{"compound": "CoNi3Cu2Al6", "space_group": "Amm2", "system": "neutral vacancy on the Cu sublattice (14-fold site), 24-atom supercell", "method": "r²SCAN", "electronic DOS in a window of about ±0.4 eV centered on the Fermi energy [states/eV per atom]": 0.407}
{"compound": "americium(II) iodide", "space_group": "P2_1/c", "system": "(0 0 1) facet, t_film = 15.2 Å", "method": "r²SCAN", "net spin moment [μ_B/atom]": 2.33}
{"compound": "FrScSe2", "space_group": "P6_3/mmc", "system": "(11-20) facet, t_film = 8.0 Å", "method": "r²SCAN", "ionization energy [eV]": 4.22}
{"compound": "CaCrO3", "system": "(001)-cut slab, about 8 Å thick, with sulfur in place of the outermost oxygen", "method": "PBEsol", "electronic DOS in a window of about ±0.2 eV centered on the Fermi energy [states/eV per atom]": 0.388, "DOS spin polarization near E_F [%]": 99.72, "maximum site-projected spin moment [μB]": 2.221}
{"compound": "CaNiRuGe2", "space_group": "I-4m2", "system": "neutral N interstitial defect, 25-atom supercell, elemental reference states", "method": "rVV10", "remark": "doubtful: it includes the strain energy of another functional's geometry", "energy of formation [eV]": 0.88}
{"compound": "Ag3SbTe4", "space_group": "C2/m", "system": "Te-site Bi (next to 4 Ag and 2 Sb), 1 of 12 replaced", "method": "PET-MAD-S 1.6 (machine-learned potential)", "substitutional energy [eV]": 0.34}
{"compound": "HfTiZr2O2", "space_group": "Pm", "method": "BEEF-vdW", "electronic DOS in a window of about ±0.4 eV centered on the Fermi energy [states/eV per atom]": 0.378, "alloy formation enthalpy from the P3m1 parent compounds HfZrO and TiZrO [meV atom⁻¹]": 5.823}
{"compound": "NbNiB2", "space_group": "Pnma", "method": "HSE12", "electronic DOS in a window of about ±0.4 eV centered on the Fermi energy [states/eV per atom]": 0.233}
{"compound": "Ti2MnTe6", "space_group": "C2/m", "system": "two-dimensional structure, layer number N = 1", "method": "HISS", "calculated VBM–CBM gap [eV]": 0.00}
{"compound": "CoSb2O3Br2", "system": "Pb substituting for Sb in a sheet, 25% Pb", "method": "PBEsol+U", "remark": "not the ground state; doubtful", "conduction band minimum below the vacuum level [eV]": 5.56}
{"compound": "Ta2Pd", "space_group": "Fmmm", "system": "(0 0 1) facet, t_film = 12.8 Å", "method": "rev-vdW-DF2", "work function φ [eV]": 5.19}
{"compound": "W2CoNi", "space_group": "C2/m", "method": "PBEsol", "min. optical phonon freq. at Γ (imag. as negative) [cm-1]": 105.7}
{"compound": "Rb2TaSCl5", "space_group": "I4mm", "system": "neutral vacancy on the Cl sublattice (5-fold site), 36-atom supercell, elemental reference states", "method": "r²SCAN", "energy of formation [eV]": 2.73}
{"compound": "SrPd3P", "space_group": "C2/m", "system": "Cd substituting for Pd (12-fold site), 1 in 18", "method": "WC", "electronic DOS in a window of about ±0.4 eV centered on the Fermi energy [states/eV per atom]": 0.396}
{"compound": "Mg4Rh2PtAu", "space_group": "R-3m", "system": "(10-10) facet, t_film = 5.1 Å", "method": "HSE06", "calculated VBM–CBM gap [eV]": 0.00}
{"compound": "Fe3Ir", "space_group": "P4/mmm", "system": "Ir-site Ni, 1 of 8 replaced", "method": "PET-OMat-S (machine-learned potential)", "substitutional energy [eV]": 0.26}
{"compound": "Si4C", "space_group": "Imm2", "system": "neutral Cu interstitial defect, 30-atom supercell", "method": "LDA", "electronic DOS in a window of about ±0.4 eV centered on the Fermi energy [states/eV per atom]": 0.137}
{"compound": "Na2LiCoH6", "space_group": "P-3m1", "system": "neutral O interstitial, 60-atom cell, from the pure elements", "method": "r2SCAN-L", "remark": "doubtful: it includes the strain energy of another functional's geometry", "energy of formation [eV]": -2.68}
{"compound": "Ba2Sr7", "space_group": "P-3m1", "system": "(10-10) surface, 11.6 Å film", "method": "PBEsol", "work function φ [eV]": 2.47}
{"compound": "Y4Pd3Cu", "space_group": "Pmm2", "system": "neutral Pd self-interstitial, 32-atom supercell", "method": "AM05", "electronic DOS in a window of about ±0.4 eV centered on the Fermi energy [states/eV per atom]": 0.677}
{"compound": "La2Ru3Ni", "space_group": "R-3m", "system": "Hf substituting for La, 1 in 8", "method": "HSE06", "electronic DOS in a window of about ±0.4 eV centered on the Fermi energy [states/eV per atom]": 0.470}
{"compound": "Sr3Al3Ge2NbO14", "space_group": "P321", "method": "r²SCAN", "atomic volume [Å³ per atom]": 13.2}
{"compound": "BaGeP2", "space_group": "I-42d", "system": "neutral Ge vacancy, 32-atom cell, from the pure elements", "method": "HSE06", "remark": "doubtful: it includes the strain energy of another functional's geometry", "energy of formation [eV]": 3.66}
{"compound": "Ni2In3", "space_group": "P-3m1", "system": "Ni-site Au, 1 of 12 replaced", "method": "PBEsol", "substitutional energy [eV]": 0.23}
{"compound": "HfZrCS", "space_group": "P-6m2", "method": "r²SCAN", "electronic DOS in a window of about ±0.4 eV centered on the Fermi energy [states/eV per atom]": 0.211}
{"compound": "FePt5Zn4", "space_group": "P4/mmm", "system": "(1 1 0) facet, t_film = 7.9 Å", "method": "HISS", "calculated VBM–CBM gap [eV]": 0.00}
{"compound": "BaPt2In", "space_group": "P63/mmc", "method": "r²SCAN", "remark": "doubtful", "electronic DOS in a window of about ±0.2 eV centered on the Fermi energy [states/eV per atom]": 0.373}
{"compound": "TaSeS", "space_group": "Cm", "measured": "TaSeS (phase not stated): band gap 0 eV (a metal, no gap)", "method": "rVV10", "calculated VBM–CBM gap [eV]": 0.00}
{"compound": "Hf2Zr2N3", "space_group": "P-1", "system": "neutral vacancy on the N sublattice (next to 2 Hf and 4 Zr), 28-atom supercell, elemental reference states", "method": "BEEF-vdW", "remark": "doubtful: it includes the strain energy of another functional's geometry", "energy of formation [eV]": 3.42}
{"compound": "WMo2Se3Te3", "system": "two-dimensional structure", "method": "HSE06", "calculated maximum gap around the Fermi energy [eV]": 1.783, "calculated E_gap (HOMO-LUMO) [eV]": 1.783}
{"compound": "CsTlF2", "space_group": "C2/m", "system": "(0 1 0) facet, t_film = 8.3 Å", "method": "HSE06", "ionization energy [eV]": 5.87}
{"compound": "Zr5AgIn4", "space_group": "P4/mmm", "system": "In-site Hg (site 1 of 2), 1 of 16 replaced", "method": "r2SCAN+SOC", "electronic DOS in a window of about ±0.4 eV centered on the Fermi energy [states/eV per atom]": 0.640}